{"compound": "Sr2OsH6", "space_group": "Fm-3m", "method": "r2SCAN meta-GGA", "clamped-ion dielectric permittivity ε(∞)": 3.98, "vibrational part of the static dielectric constant": 5.60, "index of refraction": 2.00, "birefringence δ": 0.000, "sub-bandgap reflectance": 0.110, "electronic polarizability volume [Å³ per formula unit]": 13.1}